DFT results

H-covered Ge(111), reaction SiCl2(g) + H* → SiHCl2* (insertion in a surface bond) at a surface Ge atom, 1.25 nm² surface cell by r²SCAN+rVV10 (remark: not checked against measurements) → adsorption energy before reaction (negative if bound) -0.52 eV, reaction energy ΔE, separated reactants → product -2.11 eV
α-cristobalite SiO₂(101) surface with 4.9 single silanol groups/nm², reaction O-SiCl3* + OH → O-SiCl2(OH)* + Cl (ligand's substitution by a radical; following O-H* + SiCl4 → O-SiCl3* + HCl; the grafted Si is bonded to one O of the surface), 1.63 nm² supercell by r²SCAN+rVV10 (remark: not checked against measurements) → reactant adsorption energy (negative if bound) -0.15 eV, net energy change from isolated reactants to isolated products -0.89 eV, energy of reaction ΔE_r at the most favourable site studied (reactants and products both separated) -1.17 eV, ΔE (separated reactants → adsorbed products, before desorption) -1.30 eV, desorption energy E_des of the gaseous product 0.40 eV
Si(100)-(2×1):Cl with one Cl on each dimer atom, etch step (*Si)2(*SiCl)SnCl + Cl(g) → (*Si)2SnCl2 + *SiCl• (Cl• breaking the Sn-Si dimer bond, from the Sn side; Sn in place of the reacting Si atom), 1.18 nm² surface cell by HSE06-D3(BJ)//r²SCAN+rVV10 (remark: not checked against measurements; without the halogen atom's spin-orbit coupling) → adsorption energy before reaction (negative if bound) -0.28 eV